tetragonal Mn-Au-Ag compound MnAu2Ag in I-4m2 by SevenNet-l3i5 (machine-learned potential) -> V/N 17.3 Å3/atom
monoclinic sodium copper arsenide Na5CuAs2 in C2/m by PET-MAD-S 1.6 (machine-learned potential) -> V/N 22.3 Å3/atom
Rb2BaCd2S4 in C2/m by PBEsol -> V/N 29.8 Å3/atom
CsMo3S3 in P63/m by PBEsol -> V/N 23.3 Å3/atom